DFT results

rhombohedral Li2TiCl6 (lithium titanium chloride) in R-3 was studied in rev-vdW-DF2, where its B_0 equals 20 GPa. Within PET-MAD-S 1.6 (machine-learned potential), hexagonal Ra2SrBr6 (radium strontium bromide) in P-62m is found to have a B_0 of 31 GPa. alpha-quartz SiO2 in P3_221 was studied in DFT-PBEsol, where its B_0 equals 30 GPa. In the lab, it shows a bulk modulus of 36.6 GPa (quartz). Within SevenNet-l3i5 (machine-learned potential), cubic Ta-Nb-Ni-Ga compound Ta3NbNi4Ga4 in P-43m is found to have a B_0 of 172 GPa.